Computed values

boron nitride in F-43m, No. 216, B-site Pt by DD-RSH-CAM -> ZPL position for hole capture by a center of charge -1 4.05 eV, relaxation energy for hole capture in charge state -1 0.53 eV, average vibrational quantum for hole capture by a center of charge -1 119 meV, lower limit of the Huang-Rhys parameter for hole capture at q = -1 4.4, crossing-point barrier for nonradiative multiphonon hole capture by the center in charge state -1 5.84 eV, free-to-bound emission peak (radiative hole capture, initial q = -1) 3.52 eV
Ge4Se3S in P-1, No. 2, Ge-site In, ordered alloy, 2i site coordinated by 1 S and 2 Se, mean distance 2.53 Å by HSE06 (remark: a charge may not be stable; not checked against measurements) -> zero-phonon line for electron capture in charge state 0 0.95 eV, relaxation energy for electron capture in charge state 0 0.26 eV, average phonon energy for electron capture in charge state 0 22 meV, lower bound on the Huang–Rhys factor S for electron capture in charge state 0 11.6, classical electron capture barrier for charge state 0 0.46 eV, photoluminescence peak energy for radiative recombination of a conduction-band electron with the defect in charge state 0 0.69 eV
rhombohedral lanthanum aluminum oxide in R-3c, No. 167, Al-site In by r2SCAN with HSE06 band edges + a polaron self-interaction correction -> zero-phonon line for electron capture in charge state +1 4.77 eV, relaxation energy for electron capture in charge state +1 0.99 eV, average phonon energy for electron capture in charge state +1 58 meV, lower bound on the Huang–Rhys factor S for electron capture in charge state +1 17.0, classical electron capture barrier for charge state +1 3.59 eV, emission FWHM at room temperature for electron capture in charge state +1 0.63 eV
zircon-type ZrSiO4, Zr-site Mo by r2SCAN with HSE06 band edges -> zero-phonon line for electron capture in charge state +1 3.31 eV, relaxation energy for electron capture in charge state +1 1.45 eV, average phonon energy for electron capture in charge state +1 64 meV, lower bound on the Huang–Rhys factor S for electron capture in charge state +1 22.5, classical electron capture barrier for charge state +1 0.60 eV, emission FWHM at room temperature for electron capture in charge state +1 0.78 eV
dizinc stannate in P4_122, No. 91, Pd interstitial by HSE06 (remark: a lower state may be missing; this method missed its lab check on levels) -> ZPL position for hole capture by a center of charge +1 1.97 eV, relaxation energy for hole capture in charge state +1 1.97 eV
Ga3AlP4 in P-43m, Mo on Ga's site, an ordered alloy by r2SCAN with HSE06 band edges -> zero-phonon line for electron capture in charge state +1 1.20 eV, relaxation energy for electron capture in charge state +1 0.11 eV, emission FWHM at room temperature for electron capture in charge state +1 0.18 eV
HfZrO4 in P21, Rh on Zr's site, an ordered alloy by HSE06 -> ZPL position for hole capture by a center of charge -2 3.60 eV, relaxation energy for hole capture in charge state -2 1.46 eV, average vibrational quantum for hole capture by a center of charge -2 50 meV, lower limit of the Huang-Rhys parameter for hole capture at q = -2 29.0, crossing-point barrier for nonradiative multiphonon hole capture by the center in charge state -2 0.79 eV, free-to-bound emission peak (radiative hole capture, initial q = -2) 2.15 eV
zinc blende ZnS in F-43m, No. 216, P interstitial by HSE06 (remark: a lower state may be missing; this method missed its lab check on levels) -> zero-phonon line for electron capture in charge state +1 1.83 eV, relaxation energy for electron capture in charge state +1 1.83 eV, average phonon energy for electron capture in charge state +1 19 meV, lower bound on the Huang–Rhys factor S for electron capture in charge state +1 98.2, classical electron capture barrier for charge state +1 0.00 eV
silicon carbodiimide nitride in Aea2, No. 41, Si-site Ag by r2SCAN with HSE06 band edges -> zero-phonon line for electron capture in charge state -1 3.32 eV, relaxation energy for electron capture in charge state -1 0.49 eV, average phonon energy for electron capture in charge state -1 105 meV, classical electron capture barrier for charge state -1 4.14 eV, emission FWHM at room temperature for electron capture in charge state -1 0.54 eV
GaAl7N8 in Cm, No. 8, Al-site Li, ordered alloy, Wyckoff position 2a, coordinated by 4 N at an average distance of 1.90 Å by DD-RSH-CAM (remark: a lower state may be missing) -> zero-phonon line for electron capture in charge state -1 3.56 eV, relaxation energy for electron capture in charge state -1 0.89 eV, average phonon energy for electron capture in charge state -1 76 meV, lower bound on the Huang–Rhys factor S for electron capture in charge state -1 11.7, classical electron capture barrier for charge state -1 2.01 eV, photoluminescence peak energy for radiative recombination of a conduction-band electron with the defect in charge state -1 2.68 eV
zinc blende aluminium antimonide, Pt interstitial by r2SCAN+rVV10 with HSE06 band edges (remark: a lower state may be missing) -> ZPL position for hole capture by a center of charge -2 1.40 eV, relaxation energy for hole capture in charge state -2 0.16 eV, average vibrational quantum for hole capture by a center of charge -2 32 meV, crossing-point barrier for nonradiative multiphonon hole capture by the center in charge state -2 2.39 eV, FWHM at room temperature of the luminescence from hole capture by a centre of charge -2 0.23 eV
InAl3As4 in P-43m, No. 215, Al-site Ir, chemically ordered alloy by DD-RSH-CAM -> ZPL position for hole capture by a center of charge -1 1.45 eV, relaxation energy for hole capture in charge state -1 0.17 eV, average vibrational quantum for hole capture by a center of charge -1 28 meV, lower limit of the Huang-Rhys parameter for hole capture at q = -1 6.2, crossing-point barrier for nonradiative multiphonon hole capture by the center in charge state -1 2.35 eV, free-to-bound emission peak (radiative hole capture, initial q = -1) 1.28 eV